Calculated properties

Calculations on one impact of a neutral 35 eV Ar atom on single-layer WSe2 (incident along the normal, aimed at a point 0.1 Å from the middle of the widest gap between the top atoms, on a line that passes 1.81 Å from Se at the top and 1.94 Å from Se at the top, slab at 0 K) with r2SCAN molecular dynamics (remark: one trajectory, not a mean) yield a nearest approach of the impinging particle to any selenium atom of 1.95 Å, a nearest approach of the impinging particle to any tungsten atom of 1.96 Å, a maximum recoil energy of any Se target atom of 2.53 eV and a maximum recoil energy of any W target atom of 2.49 eV.